Relaxed structures from a DFT study of Ti on In's site at the In core of the 30° Shockley partial in InP (F-43m)

They can include metastable forms and reference structures, such as a clean host or a free molecule. Learned potentials proposed many of the starting structures, and made any amorphous part.

The defect in the perfect supercell (In287P288Ti, charge +1), relaxed in r2SCAN:
576
Lattice="21.7031 -20.4618 0 21.7031 20.4618 0 0 0 16.707" pbc="T T T"
P 21.704 -17.904 0
In 24.116 -17.051 -0.001
P 16.881 -14.496 -0.001
P 24.117 -14.492 -0.001
In 19.293 -13.641 0
In 26.528 -13.641 0
P 12.058 -11.085 0
P 19.294 -11.084 -0.001
In 14.47 -10.231 0
In 21.704 -10.23 -0.001
In 28.941 -10.232 0.002
P 14.47 -7.674 0
P 21.707 -7.672 0
In 9.646 -6.822 0
In 16.881 -6.821 0
In 24.117 -6.819 -0.001
In 31.366 -6.809 0.008
P 9.646 -4.264 0
P 16.88 -4.263 0
P 24.114 -4.262 0
P 38.582 -4.26 0.007
In 4.825 -3.411 0
In 12.057 -3.412 0
In 19.29 -3.409 0
In 26.521 -3.407 0
In 33.757 -3.431 0.009
P 4.823 -0.853 0
P 12.057 -0.853 0
P 19.29 -0.85 0
P 26.524 -0.851 0
P 40.994 -0.852 0.001
In 0.003 0.002 -0.001
In 7.235 -0.001 -0.001
In 14.468 -0.002 0
In 21.702 0.001 0
In 28.933 0.003 0.001
In 36.175 -0.003 0.003
P 7.234 2.558 0
P 14.468 2.559 0
P 21.702 2.559 0
P 28.937 2.558 0
In 9.645 3.408 -0.001
In 16.879 3.41 0
In 24.114 3.411 0
In 31.349 3.407 -0.001
In 38.584 3.409 0
P 9.646 5.97 0
P 16.88 5.973 0
P 24.115 5.968 0
P 31.351 5.964 0
In 12.056 6.812 0
In 19.295 6.817 0
In 26.527 6.82 0
In 33.761 6.82 0
P 12.054 9.379 0.005
P 19.294 9.377 0.001
P 26.526 9.378 0.001
In 21.708 10.229 0
In 28.939 10.229 0
P 21.7 12.788 0
P 28.936 12.787 0
In 24.115 13.642 0
P 24.114 16.199 0
In 19.301 17.056 0
In 20.501 -17.049 2.088
P 20.5 -14.492 2.088
P 27.731 -14.496 2.088
In 15.676 -13.642 2.088
In 22.911 -13.64 2.088
P 15.676 -11.085 2.088
P 22.913 -11.082 2.087
P 30.141 -11.087 2.09
In 10.853 -10.232 2.088
In 18.087 -10.23 2.088
In 25.323 -10.23 2.087
P 10.851 -7.675 2.089
P 18.089 -7.673 2.088
P 25.334 -7.672 2.083
P 32.555 -7.68 2.09
In 13.264 -6.822 2.089
In 20.499 -6.819 2.088
In 27.744 -6.819 2.084
In 34.951 -6.809 2.085
P 6.028 -4.265 2.088
P 13.263 -4.264 2.088
P 20.497 -4.261 2.089
P 27.734 -4.263 2.085
P 34.974 -4.26 2.091
In 8.44 -3.412 2.088
In 15.674 -3.411 2.088
In 22.907 -3.409 2.089
In 30.14 -3.407 2.093
In 37.385 -3.4 2.098
P 1.205 -0.853 2.088
P 8.44 -0.853 2.088
P 15.674 -0.852 2.088
P 22.908 -0.851 2.089
P 30.145 -0.854 2.086
P 37.381 -0.848 2.091
In 3.618 -0.001 2.088
In 10.851 -0.002 2.088
In 18.084 0.002 2.089
In 25.318 0.002 2.089
In 32.558 -0.013 2.083
In 39.794 0.006 2.091
P 32.56 2.545 2.083
P 3.616 2.557 2.088
P 10.851 2.558 2.088
P 18.084 2.562 2.089
P 25.32 2.559 2.089
P 39.791 2.56 2.089
In 6.028 3.407 2.088
In 13.262 3.408 2.088
In 20.497 3.41 2.089
In 27.731 3.411 2.089
In 34.968 3.409 2.087
P 13.261 5.97 2.088
P 20.497 5.969 2.09
P 27.732 5.968 2.089
P 34.968 5.965 2.087
In 8.437 6.815 2.09
In 15.668 6.83 2.08
In 22.91 6.82 2.089
In 30.145 6.818 2.088
P 15.664 9.401 2.076
P 22.908 9.378 2.09
P 30.144 9.375 2.089
In 10.845 10.222 2.096
In 18.085 10.232 2.083
In 25.322 10.23 2.089
P 18.061 12.791 2.075
P 25.317 12.788 2.089
In 20.486 13.644 2.08
In 27.731 13.639 2.089
P 20.495 16.199 2.089
In 22.911 17.052 2.088
P 21.704 -17.903 4.177
In 24.116 -17.051 4.177
P 16.883 -14.492 4.176
P 24.115 -14.494 4.177
In 19.294 -13.639 4.176
In 26.525 -13.643 4.177
P 12.059 -11.085 4.176
P 19.294 -11.082 4.176
P 26.526 -11.085 4.177
In 14.471 -10.231 4.176
In 21.705 -10.229 4.176
In 28.934 -10.234 4.178
P 14.471 -7.673 4.177
P 21.71 -7.671 4.175
P 28.941 -7.676 4.176
In 9.645 -6.823 4.177
In 16.882 -6.82 4.177
In 24.121 -6.82 4.173
In 31.346 -6.819 4.182
P 9.645 -4.265 4.177
P 16.881 -4.262 4.177
P 24.117 -4.263 4.176
P 31.351 -4.264 4.176
P 38.586 -4.26 4.18
In 4.823 -3.412 4.176
In 12.057 -3.412 4.177
In 19.291 -3.408 4.177
In 26.526 -3.41 4.176
In 33.757 -3.406 4.182
P 4.822 -0.855 4.176
P 12.057 -0.853 4.176
P 26.528 -0.853 4.176
P 33.765 -0.854 4.176
P 19.29 -0.849 4.178
P 40.997 -0.85 4.178
In 0.004 0.003 4.177
In 7.234 -0.003 4.176
In 14.468 -0.001 4.176
In 21.702 0.001 4.178
In 28.938 0.001 4.177
In 36.175 0.006 4.179
P 7.233 2.555 4.176
P 14.468 2.56 4.176
P 21.702 2.56 4.178
P 28.94 2.556 4.176
P 36.174 2.56 4.177
In 9.644 3.405 4.177
In 16.876 3.418 4.174
In 24.114 3.411 4.178
In 31.353 3.404 4.173
In 38.586 3.414 4.177
P 9.644 5.965 4.177
P 16.873 5.981 4.171
P 24.114 5.969 4.178
P 31.352 5.961 4.175
In 12.053 6.814 4.178
In 19.289 6.823 4.175
In 26.526 6.82 4.178
In 33.763 6.819 4.176
P 12.055 9.374 4.179
P 19.285 9.383 4.174
P 26.525 9.378 4.178
In 14.461 10.231 4.176
In 21.7 10.232 4.175
In 28.938 10.228 4.178
P 14.466 12.791 4.163
P 21.688 12.79 4.171
P 28.935 12.786 4.178
In 16.878 13.648 4.176
In 24.107 13.641 4.174
P 24.112 16.198 4.176
In 19.296 17.057 4.178
In 20.5 -17.049 6.265
P 20.499 -14.492 6.265
P 27.73 -14.496 6.265
In 15.677 -13.639 6.265
In 22.91 -13.641 6.265
P 15.677 -11.082 6.265
P 22.91 -11.083 6.265
P 30.141 -11.087 6.265
In 10.853 -10.233 6.265
In 18.089 -10.229 6.265
In 25.319 -10.232 6.265
P 10.852 -7.675 6.265
P 18.091 -7.672 6.265
P 25.324 -7.674 6.265
P 32.556 -7.677 6.265
In 13.264 -6.822 6.265
In 20.503 -6.819 6.265
In 27.731 -6.82 6.264
In 34.961 -6.817 6.265
P 6.026 -4.266 6.265
P 13.263 -4.263 6.265
P 20.499 -4.261 6.265
P 27.733 -4.263 6.264
P 34.97 -4.263 6.264
In 8.439 -3.413 6.265
In 15.674 -3.41 6.265
In 22.91 -3.41 6.265
In 30.141 -3.408 6.265
In 37.381 -3.403 6.265
P 1.207 -0.852 6.265
P 8.439 -0.855 6.265
P 15.674 -0.851 6.265
P 22.91 -0.852 6.265
P 30.145 -0.853 6.265
P 37.381 -0.849 6.265
In 3.619 -0.001 6.265
In 10.85 -0.004 6.265
In 18.083 0.007 6.265
In 25.321 0 6.265
In 32.555 0.001 6.265
In 39.793 0.005 6.265
P 3.617 2.557 6.265
P 10.85 2.555 6.265
P 18.081 2.568 6.265
P 25.322 2.557 6.265
P 32.558 2.556 6.265
P 39.791 2.56 6.265
In 6.028 3.407 6.265
In 13.261 3.406 6.265
In 20.495 3.414 6.265
In 27.733 3.409 6.265
In 34.968 3.413 6.265
P 13.261 5.966 6.265
P 20.492 5.973 6.265
P 27.733 5.966 6.265
P 34.969 5.969 6.265
In 8.437 6.816 6.265
In 15.67 6.823 6.265
In 22.906 6.822 6.265
In 30.147 6.815 6.265
P 15.67 9.385 6.265
P 22.903 9.381 6.265
P 30.145 9.373 6.265
In 10.846 10.226 6.265
In 18.083 10.233 6.265
In 25.318 10.231 6.265
P 18.078 12.791 6.265
P 25.31 12.789 6.265
In 20.493 13.644 6.265
In 27.726 13.639 6.265
P 20.498 16.2 6.265
In 22.911 17.053 6.265
In 31.345 -6.818 8.347
In 33.758 -3.407 8.347
P 21.704 -17.903 8.353
In 24.116 -17.051 8.353
P 16.883 -14.492 8.354
P 24.115 -14.494 8.353
In 19.294 -13.639 8.354
In 26.525 -13.643 8.353
P 12.059 -11.085 8.354
P 19.294 -11.082 8.354
P 26.525 -11.085 8.353
In 14.471 -10.231 8.354
In 21.705 -10.229 8.354
In 28.934 -10.234 8.351
P 14.471 -7.673 8.353
P 21.71 -7.671 8.355
P 28.94 -7.676 8.353
In 9.645 -6.823 8.353
In 16.882 -6.82 8.353
In 24.122 -6.82 8.356
P 9.645 -4.265 8.353
P 16.881 -4.262 8.353
P 24.117 -4.263 8.354
P 31.351 -4.264 8.353
P 38.586 -4.26 8.351
In 4.823 -3.412 8.354
In 12.057 -3.412 8.353
In 19.291 -3.408 8.352
In 26.526 -3.41 8.353
P 4.822 -0.855 8.354
P 12.057 -0.853 8.354
P 26.528 -0.853 8.354
P 33.765 -0.854 8.353
P 19.29 -0.849 8.352
P 40.997 -0.85 8.353
In 0.004 0.003 8.353
In 7.234 -0.003 8.354
In 14.468 -0.001 8.354
In 21.702 0.001 8.352
In 28.938 0 8.353
In 36.175 0.006 8.351
P 7.233 2.555 8.353
P 14.468 2.559 8.354
P 21.702 2.56 8.352
P 28.94 2.556 8.354
P 36.174 2.56 8.353
In 9.644 3.405 8.353
In 16.876 3.418 8.356
In 24.114 3.411 8.352
In 31.352 3.404 8.356
In 38.586 3.414 8.353
P 9.644 5.965 8.352
P 16.873 5.981 8.358
P 24.114 5.969 8.352
P 31.352 5.962 8.355
In 12.053 6.814 8.352
In 19.289 6.823 8.355
In 26.526 6.82 8.352
In 33.763 6.819 8.354
P 12.055 9.374 8.351
P 19.285 9.383 8.356
P 26.525 9.378 8.352
In 14.462 10.231 8.354
In 21.7 10.232 8.355
In 28.939 10.228 8.352
P 14.466 12.791 8.366
P 21.689 12.79 8.358
P 28.935 12.786 8.352
In 16.878 13.648 8.354
In 24.107 13.641 8.356
P 24.112 16.198 8.354
In 19.296 17.057 8.352
In 20.501 -17.049 10.442
P 20.5 -14.492 10.442
P 27.731 -14.496 10.441
In 15.676 -13.642 10.442
In 22.911 -13.64 10.442
P 15.676 -11.085 10.442
P 22.913 -11.082 10.443
P 30.141 -11.087 10.439
In 10.853 -10.232 10.442
In 18.087 -10.23 10.442
In 25.323 -10.23 10.442
P 10.851 -7.675 10.441
P 18.088 -7.673 10.442
P 25.334 -7.672 10.447
P 32.554 -7.681 10.439
In 13.264 -6.822 10.441
In 20.499 -6.819 10.442
In 27.745 -6.819 10.445
In 34.95 -6.81 10.444
P 6.028 -4.265 10.442
P 13.263 -4.264 10.442
P 20.497 -4.261 10.441
P 27.733 -4.263 10.444
P 34.974 -4.261 10.438
In 8.441 -3.412 10.442
In 15.674 -3.411 10.441
In 22.907 -3.409 10.441
In 30.139 -3.408 10.436
In 37.384 -3.401 10.434
P 1.205 -0.853 10.442
P 8.44 -0.853 10.442
P 15.674 -0.852 10.441
P 22.908 -0.851 10.441
P 30.145 -0.854 10.444
P 37.381 -0.849 10.439
In 3.618 -0.001 10.442
In 10.851 -0.002 10.442
In 18.084 0.002 10.441
In 25.318 0.002 10.44
In 32.558 -0.012 10.445
In 39.794 0.005 10.44
P 32.56 2.545 10.447
P 3.616 2.557 10.442
P 10.851 2.558 10.442
P 18.085 2.562 10.441
P 25.32 2.559 10.441
P 39.791 2.56 10.442
In 6.028 3.407 10.441
In 13.262 3.408 10.442
In 20.497 3.41 10.441
In 27.731 3.411 10.441
In 34.968 3.409 10.442
P 13.262 5.97 10.441
P 20.497 5.969 10.44
P 27.732 5.968 10.441
P 34.968 5.965 10.443
In 8.437 6.815 10.439
In 15.668 6.831 10.449
In 22.91 6.82 10.441
In 30.145 6.818 10.442
P 22.908 9.378 10.44
P 30.144 9.375 10.441
In 10.845 10.222 10.433
In 18.085 10.232 10.447
In 25.322 10.23 10.441
P 25.317 12.788 10.441
In 20.486 13.644 10.45
In 27.731 13.639 10.441
P 20.495 16.2 10.442
In 22.911 17.052 10.442
P 15.664 9.402 10.455
P 18.061 12.791 10.454
P 21.704 -17.904 12.53
In 24.116 -17.051 12.531
P 16.881 -14.496 12.531
P 24.117 -14.492 12.531
In 19.293 -13.641 12.53
In 26.528 -13.64 12.53
P 12.058 -11.085 12.53
P 19.294 -11.084 12.53
P 26.532 -11.081 12.531
In 14.47 -10.231 12.53
In 21.704 -10.23 12.53
In 28.941 -10.232 12.527
P 14.47 -7.674 12.53
P 21.707 -7.672 12.53
P 28.963 -7.672 12.541
In 9.646 -6.822 12.53
In 16.881 -6.821 12.53
In 24.117 -6.819 12.53
In 31.367 -6.809 12.522
P 9.646 -4.264 12.53
P 16.88 -4.263 12.53
P 24.114 -4.262 12.53
P 31.346 -4.26 12.534
P 38.582 -4.26 12.524
In 4.825 -3.411 12.53
In 12.057 -3.412 12.53
In 19.29 -3.409 12.53
In 26.521 -3.407 12.529
In 33.756 -3.429 12.519
P 4.823 -0.853 12.53
P 12.057 -0.853 12.53
P 19.29 -0.85 12.529
P 26.524 -0.851 12.53
P 33.769 -0.875 12.541
P 40.994 -0.852 12.529
In 0.003 0.002 12.531
In 7.235 -0.001 12.53
In 14.468 -0.002 12.53
In 21.702 0.001 12.529
In 28.933 0.003 12.529
In 36.175 -0.003 12.527
P 7.234 2.558 12.53
P 14.468 2.558 12.53
P 21.703 2.559 12.529
P 28.937 2.558 12.53
P 36.173 2.552 12.532
In 9.646 3.408 12.53
In 16.879 3.41 12.529
In 24.114 3.411 12.529
In 31.349 3.407 12.53
In 38.584 3.409 12.53
P 9.646 5.97 12.529
P 16.88 5.972 12.529
P 24.115 5.968 12.529
P 31.351 5.963 12.53
In 12.056 6.812 12.53
In 19.295 6.817 12.53
In 26.527 6.82 12.53
In 33.761 6.82 12.53
P 12.053 9.379 12.524
P 19.294 9.377 12.529
P 26.526 9.378 12.53
In 21.708 10.229 12.53
In 28.939 10.229 12.53
P 21.699 12.788 12.53
P 28.936 12.787 12.53
In 24.115 13.642 12.53
In 16.878 13.652 12.55
P 24.114 16.199 12.53
In 19.299 17.056 12.53
In 14.456 10.231 12.55
P 14.399 12.839 12.642
In 20.495 -17.056 14.619
P 20.497 -14.498 14.618
P 27.74 -14.485 14.618
In 15.676 -13.641 14.619
In 22.908 -13.643 14.618
P 15.676 -11.085 14.619
P 22.911 -11.084 14.618
P 30.16 -11.064 14.618
In 10.853 -10.232 14.618
In 18.087 -10.23 14.618
In 25.321 -10.231 14.618
P 10.851 -7.675 14.619
P 18.088 -7.673 14.618
P 25.328 -7.673 14.618
P 32.69 -7.626 14.619
In 13.263 -6.822 14.618
In 20.499 -6.819 14.618
In 27.735 -6.816 14.617
Ti 34.966 -6.819 14.618
P 34.967 -4.406 14.617
P 6.028 -4.264 14.619
P 13.263 -4.264 14.618
P 20.497 -4.261 14.618
P 27.728 -4.261 14.618
In 8.441 -3.412 14.618
In 15.674 -3.411 14.618
In 22.907 -3.408 14.618
In 30.132 -3.402 14.618
In 37.39 -3.429 14.619
P 1.207 -0.851 14.619
P 8.44 -0.853 14.618
P 15.674 -0.852 14.618
P 22.908 -0.851 14.618
P 37.365 -0.875 14.618
P 30.14 -0.85 14.618
In 3.621 0.003 14.618
In 10.851 -0.002 14.618
In 18.085 0.001 14.618
In 25.317 0.002 14.618
In 32.551 -0.004 14.618
In 39.786 -0.01 14.618
P 39.784 2.547 14.619
P 3.621 2.561 14.618
P 10.851 2.558 14.618
P 18.085 2.561 14.618
P 25.32 2.559 14.618
P 32.557 2.55 14.618
In 6.033 3.415 14.618
In 13.262 3.406 14.618
In 20.497 3.409 14.618
In 27.73 3.411 14.618
In 34.967 3.409 14.618
P 13.263 5.969 14.619
P 20.498 5.968 14.618
P 27.732 5.968 14.619
P 34.967 5.965 14.618
In 8.45 6.828 14.618
In 15.674 6.813 14.618
In 22.911 6.819 14.618
In 30.145 6.818 14.618
P 15.681 9.381 14.618
P 22.91 9.378 14.618
P 30.144 9.376 14.619
In 10.872 10.228 14.618
In 18.098 10.224 14.618
In 25.323 10.23 14.619
P 18.087 12.783 14.619
P 25.318 12.788 14.619
In 20.505 13.644 14.619
In 27.732 13.64 14.619
P 20.498 16.2 14.618
In 22.913 17.054 14.618
P 14.398 12.838 16.593
P 26.532 -11.081 16.705
P 28.962 -7.673 16.695
P 31.346 -4.26 16.702
P 33.769 -0.877 16.695
P 36.173 2.552 16.705
In 14.457 10.229 16.688
In 16.875 13.653 16.688
